DFT results

TiTlF$_{4}$ (space group P4/mmm, no. 123)
functional: r²SCAN
net spin moment: 0.00 μB per atom

Au$_{4}$Ag$_{2}$S$_{3}$ (space group Pnn2, no. 34)
functional: r2SCAN+rVV10
net spin moment: 0.00 μB per atom

Mo$_{3}$Si$_{2}$N$_{6}$ (space group P-3m1, no. 164)
functional: r²SCAN
atomic volume: 10.3 Å³ per atom

RhZrAs (space group F-43m, no. 216)
functional: r²SCAN
atomic volume: 18.7 Å³ per atom

Lu12Re3Ru4 (space group P-6)
functional: r²SCAN
calculated density: 12.33 g/cm^3
E$_{compound}$ − E$_{competing}$ phases: 90 meV per atom
E$_{coh}$: 5.54 eV atom⁻¹
electronic density of states at the Fermi level N(E$_{F}$): 0.61 per eV per atom

sodium hexafluoroaluminate (space group P2$_{1}$/c, no. 14)
functional: HSE
calculated minimum direct band gap: 9.43 eV

BaCs$_{2}$I$_{4}$ (space group Fd-3m, no. 227)
functional: GGA-PBE
net spin moment: 0.00 μB per atom

GaRh$_{3}$Ce$_{2}$ (space group R-3m, no. 166)
functional: r²SCAN
formation energy per atom: -0.88 eV atom⁻¹